Calculated properties

tetragonal ZnBr2 in I41/acd, tetragonal
functional: r²SCAN+rVV10
formation energy: -1.01 eV per atom
measured: formation enthalpy -328.7 kJ/mol (298 K)

monoclinic Cs3AcTh2Te6 in C2/m, monoclinic
functional: r²SCAN+rVV10
product of resistivity and electron mean free path along the least favourable axis: 151 ×10⁻¹⁶ Ω m²

triclinic SrCa7Mn6Ti2O23 in P1, triclinic
functional: r²SCAN+U
bulk elastic modulus: 169 GPa

Sr4GaON3 in Pbca
functional: DFT (r2SCAN)
bulk/shear modulus ratio: 1.75
P-wave velocity VP: 4.98 km/s
shear-wave speed cs: 2.83 km/s
vm: 3.15 km/s
Debye temperature θD: 360 K
minimum lattice thermal conductivity κ_min: 0.87 W/(m K)

monoclinic CuNiSe3 in C2/m, monoclinic
functional: hybrid DFT (HSE06)
calculated band gap: 0.00 eV

triclinic La4Zr3O12 in P-1, triclinic
functional: r²SCAN shifted to the HSE06 gap
absorption threshold for vertical transitions at α = 1 μm⁻¹: 5.69 eV
calculated absorption onset relative to the band gap: 0.22 eV
absorption threshold for vertical transitions at α = 10 μm⁻¹: 6.04 eV
α_direct at λ = 589 nm: 0.00 per μm
ideal solar conversion efficiency of a 0.5 micron thick PV cell without phonon-assisted absorption: 0.0 %

hexagonal Hf5Al3C in P63/mcm, hexagonal
functional: DFT (r2SCAN)
plasma energy ħω_p: 3.22 eV
root-mean-square Fermi velocity: 3.33 ×10⁵ m/s
figure of merit ρ0λ: 16.9 ×10⁻¹⁶ Ω m²
smallest principal plasma frequency: 2.29 eV
maximum Drude plasma frequency: 4.55 eV
resistivity–mean free path product along the best axis: 8.93 ×10⁻¹⁶ Ω m²

ZnBeS2 in Pmc21
functional: r²SCAN + spin-orbit coupling
magnitude of the valence-band spin splitting: 0.00 meV
spin splitting of the conduction band: 0.00 meV

orthorhombic Ca2LaPt3 in Cmmm, orthorhombic
functional: DFT (r2SCAN)
La 5d electron count per atom (filled states): 2.3
lanthanum 5d band centre (filled states only, Fermi level at zero): -3.14 eV
La 4f electron count per atom (filled states): 0.2
lanthanum 4f band centre (filled states only, Fermi level at zero): -2.61 eV
Pt 5d electron count per atom (filled states): 9.3
platinum 5d band centre (filled states only, Fermi level at zero): -2.95 eV

hexagonal Sc2BiSb in P63/mmc, hexagonal
functional: r²SCAN+rVV10
bulk elastic modulus: 69 GPa

orthorhombic Lu3BC3 in Cmcm, orthorhombic
functional: DFT (r2SCAN)
elastic tensor component C44: 38.3 GPa
elastic tensor component C55: 20.4 GPa
elastic tensor component C66: 110 GPa

rhombohedral RaPuBr6 in R-3, rhombohedral
functional: r²SCAN+rVV10
Pu-site μ_spin magnitude (incl. SOC): 3.82 μB
total spin moment (SOC included): 3.86 μB per formula unit